Calculated properties

Crystal	Case	Theory	Remark	Energy of the initial state with respect to a lone neutral dangling bond, a free H2 molecule and a hole at the Ge VBM [eV]
threefold-coordinated Ge atom bonded to two Ge and one O, close to the GeO2/Ge(001) interface	0.9 Å into the Ge from interface 1, total charge +1, reaction: Ge-H + H on an anion → bare Ge + H2	HISS	one path at one site in one model; the reactants have a lower arrangement; not checked against measurements	-0.78